First-principles data

According to HSE06, Sb on Si's site with added H near the interface of nitrided SiO2 on the polar faces of 4H-SiC (4H-SiC (0001) Si-face/SiO2 after nitridation, interface 1, 3.1 Å into the 4H-SiC) (remark: one site in one model; a metastable level; its depth differs with its charge; this method missed its lab check) has an E_t − E_v (+2/+1), 4H-SiC of 1.17 eV and an E_t − E_v (+1/0), 4H-SiC of 1.02 eV.